First-principles data

Within optPBE-vdW, In substituting for Cd (site 3 of 4) in Cd7ZnO8 (P4/mmm) (1 in 14) is found to have a density of states within about 0.4 eV of the Fermi level of 0.040 states/eV per atom.

Within PBEsol, the Ge_{Si} defect in CoRhSi2Sr (I-4m2) (1 in 10) is found to have a density of states within about 0.4 eV of the Fermi level of 0.451 states/eV per atom.

A neutral Cu interstitial in AgCu8Se6 (R-3) (30-atom cell) was studied in HSE06, where its density of states within about 0.4 eV of the Fermi level equals 0.371 states/eV per atom.

CSc3Si (Pm-3m) was studied in HISS, where its density of states within about 0.4 eV of the Fermi level equals 0.378 states/eV per atom.

AgCa2Ga3Ge4 (C222) was studied in PBEsol, where its density of states within about 0.4 eV of the Fermi level equals 0.318 states/eV per atom.

In substituting for Hg in CsCl-type CaHg (Pm-3m) (1 in 16) was studied in PBEsol, where its density of states within about 0.4 eV of the Fermi level equals 0.579 states/eV per atom.

Within PBEsol, Ca2O3Y (C2/m) is found to have a density of states within about 0.4 eV of the Fermi level of 0.183 states/eV per atom.

The Hf_{Sc} defect (8-fold site) in Ge3Sc5 (P6_3/mcm) (1 in 20) was studied in PBEsol, where its density of states within about 0.4 eV of the Fermi level equals 0.692 states/eV per atom.

Within HSE06, the Vac_{O}⁰ defect (site 1 of 4) in Mn3O8Te (P2) (24-atom cell) is found to have a density of states within about 0.4 eV of the Fermi level of 0.072 states/eV per atom, a spin polarisation near the Fermi level of 100 %, a net spin moment of the cell of 24 μB and a largest spin moment on one atom of 4.079 μB.

The Al_{B} defect (4-fold site) in B3V (C2/m) (1 in 18) was studied in r2SCAN, where its density of states within about 0.4 eV of the Fermi level equals 0.205 states/eV per atom.

Within r2SCAN, the Li_{Ag} defect (14-fold site) in Ag3La4Pd (P4/mmm) (1 in 12) is found to have a density of states within about 0.4 eV of the Fermi level of 0.919 states/eV per atom.

PtS2Te3Y6 (C2/m) was studied in HSEsol, where its density of states within about 0.4 eV of the Fermi level equals 0.335 states/eV per atom.

Within vdW-DF2, the Vac_{Ni}⁰ defect (next to 6 Al, 2 Cu and 4 Ni) in Al2CuNi3 (Cmmm) (36-atom cell) is found to have a density of states within about 0.4 eV of the Fermi level of 0.458 states/eV per atom.

As4Ni3PdSr2 (P-4m2) was studied in optB86b-vdW, where its density of states within about 0.4 eV of the Fermi level equals 0.605 states/eV per atom.

Within HSE06, the Co_{Fe} defect in FeIr7 (I4/mmm) (1 in 4) is found to have a density of states within about 0.4 eV of the Fermi level of 0.579 states/eV per atom, a spin polarisation near the Fermi level of -0.60 %, a net spin moment of the cell of 1.754 μB and a largest spin moment on one atom of 3.733 μB.

Within PBEsol, AlLa3Pd6Zn2 (P-3m1) is found to have a density of states within about 0.4 eV of the Fermi level of 0.504 states/eV per atom, an elastic constant C11 of 136.4 GPa, an elastic constant C12 of 74.72 GPa, an elastic constant C13 of 50.89 GPa, an elastic constant C33 of 122.1 GPa and an elastic constant C44 of -1.95 GPa.

The Ga_{Si} defect (site 2 of 5) in ordered SnSi2.5Ge0.5C3 (Cm) (6.67% Ga) was studied in PBEsol, where its density of states within about 0.4 eV of the Fermi level equals 0.079 states/eV per atom.

A neutral Pt-on-In antisite in SrPt2ZnIn (I-4m2) (25-atom cell) was studied in r²SCAN+SOC, where its density of states within about 0.4 eV of the Fermi level equals 0.421 states/eV per atom.

The Ga_{Nb} defect in 2H-niobium(IV) sulfide (1 in 8) was studied in GFN1-xTB (tight binding) (remark: doubtful: it relaxed to a cell whose proportions differ from the given one's by over 8%), where its density of states within about 0.4 eV of the Fermi level equals 0.959 states/eV per atom.

The Se_{Br} defect in Br2IZr (Cmcm) (1 in 16) was studied in r²SCAN+D3(BJ), where its density of states within about 0.4 eV of the Fermi level equals 0.180 states/eV per atom.

Within TM, the Cu_{Pd}⁰ defect in Al2CuPd (P4/mmm) (32-atom cell) is found to have a density of states within about 0.4 eV of the Fermi level of 0.209 states/eV per atom.

The P_{Bi}⁰ defect in Bi2PY3 (P-3m1) (24-atom cell) was studied in r2SCAN, where its density of states within about 0.4 eV of the Fermi level equals 0.173 states/eV per atom.

The Vac_{Pd}⁰ defect (site 6 of 7) in Pd13Pt3 (Amm2) (32-atom cell) was studied in PBEsol, where its density of states within about 0.4 eV of the Fermi level equals 1.606 states/eV per atom.

Within HSE06, ordered Ba0.5Ca0.5Rh3Ge2 (P6/mmm) (remark: doubtful) is found to have a density of states within about 0.4 eV of the Fermi level of 0.295 states/eV per atom.

Within HSE12, the Vac_{C}⁰ defect (7-fold site) in C4FeY2 (Ibam) (28-atom cell) is found to have a density of states within about 0.4 eV of the Fermi level of 0.172 states/eV per atom.

Within r²SCAN+rVV10, the Co_{Ti} defect in F6GaTi (R-3) (1 in 4) is found to have a density of states within about 0.4 eV of the Fermi level of 0.165 states/eV per atom, a spin polarisation near the Fermi level of 63.79 %, a net spin moment of the cell of 5 μB and a largest spin moment on one atom of 2.708 μB.

Within r2SCAN, AlGdNi (P-62m) is found to have a density of states within about 0.4 eV of the Fermi level of 0.673 states/eV per atom, a spin polarisation near the Fermi level of 3.53 % and a largest spin moment on one atom of 6.891 μB.

Within r²SCAN+SOC, the Ca_{La} defect in La2Ni3Ru (R-3m) (1 in 8) is found to have a density of states within about 0.4 eV of the Fermi level of 0.787 states/eV per atom.

Within MS0, ordered MgHf0.25Zr0.75RhGa (P-43m) is found to have a density of states within about 0.4 eV of the Fermi level of 0.425 states/eV per atom and an energy of mixing from MgHfRhGa and MgZrRhGa in the F-43m structure of -1.340 meV/atom.

Ca2HfIr3 (P63/mmc) was studied in LDA, where its density of states within about 0.4 eV of the Fermi level equals 0.649 states/eV per atom.

The Vac_{Ag}⁰ defect (next to 9 Ag and 3 Se) in Ag5Se (P-62m) (36-atom cell) was studied in PBEsol, where its density of states within about 0.4 eV of the Fermi level equals 0.198 states/eV per atom.

Within PBEsol, the Vac_{Se}⁰ defect (next to 3 Mo) in a sheet of Mo2NbSe6 (27-atom cell) is found to have a density of states within about 0.4 eV of the Fermi level of 0.493 states/eV per atom, a net spin moment of the cell of 0.000 μB and a largest spin moment on one atom of 0.000 μB.